Calculated properties

We ran r²SCAN on NbVInC in P-3m1, trigonal and found that its E_f is -0.49 eV per atom.
When V2MoO8 in Cmm2, orthorhombic is calculated with PBEsol, the E_f is -2.20 eV per atom.
We ran r²SCAN on Mg6MnAs2 in P3, trigonal (remark: doubtful) and found that its E_f is -0.21 eV per atom.
We ran PBEsol on Cd3S2Te in Immm and found that its E_f is -0.40 eV per atom.
We ran PBEsol on Ga5N2P2Sb in I-4m2, tetragonal and found that its E_f is -0.13 eV per atom.
When Sr2Ir4InGe3 in P-4m2, tetragonal is calculated with PET-OMat-S (machine-learned potential), the E_f is -0.52 eV per atom.
We ran HSE06 on GdNi4Ga2Al in R-3m, rhombohedral and found that its E_f is -0.53 eV per atom.
We ran WC on MgZnTiO4 in Cm, monoclinic (remark: doubtful: it includes the strain energy of another functional's geometry) and found that its E_f is -2.56 eV per atom.